Calculated properties

Task: estimate the HSE06 result for Ge2Mn3Sn (P6/mmm).
Answer: calculated band gap 0.00 eV

Task: estimate the HSE06 result for AlInNi2Pd2Ti2 (P-4m2) (fixed Ti2Pd2Au2InAl cell).
Answer: calculated band gap 0.00 eV

Task: estimate the LDA result for ordered HfS1.25Te0.75 (P3m1) (fixed Ti4S5Te3 cell).
Answer: calculated band gap 0.00 eV

Task: estimate the DSH result for K2AsOF5 (I4mm).
Answer: calculated band gap 9.46 eV

Q: What does HSEsol+SOC give for F3Lu (Pm-3m) (starting from the R-3c structure)?
A: The calculated band gap is 8.73 eV.

Task: estimate the MS-PBEl result for Li2Nb2OSe3 (P3m1).
Answer: calculated band gap 0.79 eV

Q: What does HSE06 give for TiAlCu2 (P4/nmm)?
A: The calculated band gap is 0.00 eV.

Task: estimate the HSE06 result for NbCrC2 (P4/mmm).
Answer: calculated band gap 0.00 eV